First-principles data

second transition state in the aqueous cleavage of the Si-N bond of Si(NH2)(OH)2-NHSiH3 (a cluster model of silicon nitride) by water, 3 further explicit waters, in pure water, associative path; at this point: H transfer; B3LYP-D4/C-PCM; Si-N distance (bond to the leaving group) 1.897 Å; magnitude of the imaginary frequency 981 cm-1
the first intermediate in the aqueous cleavage of the Si-N bond of Si(NH2)-NH at a corner of the cage Si4(NH)6, whose other corners bear H (a cluster model of silicon nitride) by HF2⁻, 3 further explicit waters, etchant at 1 mol/L, associative path; at this point: adduct; B3LYP-D4/C-PCM; Si-N distance (bond to the leaving group) 1.758 Å; Si-F distance (new bond) 1.718 Å; angle between the new bond and the bond to the leaving group 94 degrees
first TS of Si-N cleavage (SiCN cluster model Si(NH2)3-NHSi(CH3)3, etchant HF with H3O⁺, aqueous), 3 further explicit waters, etchant at 1 mol/L, its parts already together, associative path; at this point: Si-F forms; B3LYP-D4/C-PCM; Si-N distance (bond to the leaving group) 1.706 Å; magnitude of the imaginary frequency 150 cm-1; Si-F distance (forming bond) 2.342 Å; angle between the forming bond and the bond to the leaving group 173 degrees
the first transition state in the aqueous cleavage of the Si-N bond of Si(OSiH3)2(OH)-NHSiH3 (a cluster model of silicon oxynitride) by F⁻, 3 further explicit waters, etchant at 1 mol/L, associative path; at this point: Si-F forms; B3LYP-D4/C-PCM; Si-N distance (bond to the leaving group) 1.710 Å; magnitude of the imaginary frequency 117 cm-1; Si-F distance (forming bond) 2.266 Å; angle between the forming bond and the bond to the leaving group 82 degrees
first transition state for cleavage of the Si-N bond in the silicon nitride cluster model SiF3-N(SiH3)2 by aqueous HF2⁻, 3 further explicit waters, etchant at 1 mol/L, associative path; at this point: Si-F forms and H transfer; B3LYP-D4/C-PCM; Si-N distance (bond to the leaving group) 1.685 Å; magnitude of the imaginary frequency 133 cm-1; Si-F distance (forming bond) 2.408 Å; angle between the forming bond and the bond to the leaving group 81 degrees
third intermediate in the aqueous cleavage of the Si-N bond of Si(NH2)3-NHSiH3 (a cluster model of silicon nitride) by HF, 3 further explicit waters, etchant at 1 mol/L, associative path; at this point: adduct; B3LYP-D4/C-PCM; Si-N distance (bond to the leaving group) 2.078 Å; Si-F distance (new bond) 1.714 Å; angle between the new bond and the bond to the leaving group 179 degrees
the fifth transition state in the aqueous cleavage of the Si-N bond of Si(NH2)2(OH)-N(SiH3)2 (a cluster model of silicon nitride) by HF with H3O⁺, 3 further explicit waters, etchant at 1 mol/L, its parts already together, associative path; at this point: 2 H transfers; B3LYP-D4/C-PCM; Si-N distance (bond to the leaving group) 1.905 Å; magnitude of the imaginary frequency 313 cm-1
third transition state in the aqueous cleavage of the Si-N bond of Si(NH2)3-N(SiH3)2 (a cluster model of silicon nitride) by acetic acid, 3 further explicit waters, etchant at 1 mol/L, associative path; at this point: Si-O forms; B3LYP-D4/C-PCM; Si-N distance (bond to the leaving group) 1.780 Å; magnitude of the imaginary frequency 89 cm-1; Si-O distance (forming bond) 2.491 Å; angle between the forming bond and the bond to the leaving group 173 degrees
second intermediate along the H2SO4-mediated Si–N hydrolysis pathway of an aqueous Si(NHSiH3)2F-NHSiH3 cluster representing Si3N4, 3 further explicit waters, etchant at 1 mol/L, its parts already together, associative path; at this point: adduct; B3LYP-D4/C-PCM; Si-N distance (bond to the leaving group) 1.844 Å; Si-O distance (new bond) 1.788 Å; angle between the new bond and the bond to the leaving group 90 degrees
TS2 of aqueous Si-N scission by HF2⁻ (silicon nitride modeled as the cluster Si(NHSiH3)2(NH2)-NHSiH3), 3 further explicit waters, etchant at 1 mol/L, associative path; at this point: 2 H transfers; B3LYP-D4/C-PCM; Si-N distance (bond to the leaving group) 1.851 Å; magnitude of the imaginary frequency 241 cm-1
first intermediate in the aqueous cleavage of the Si-N bond of SiF2-NH in the ring SiF2NH(SiH2NH)2 (a cluster model of silicon nitride) by acid hydrolysis with H3O⁺, 3 further explicit waters, etchant at 1 mol/L, associative path; at this point: adduct; B3LYP-D4/C-PCM; Si-N distance (bond to the leaving group) 1.741 Å; Si-O distance (new bond) 1.724 Å; angle between the new bond and the bond to the leaving group 122 degrees
third intermediate in the aqueous cleavage of the Si-N bond of Si(NH2)2F-NHSiH3 (a cluster model of silicon nitride) by HF with H3PO4, 3 further explicit waters, etchant at 1 mol/L, its parts already together, associative path; at this point: adduct; B3LYP-D4/C-PCM; Si-N distance (bond to the leaving group) 1.800 Å; Si-O distance (new bond) 1.865 Å; angle between the new bond and the bond to the leaving group 88 degrees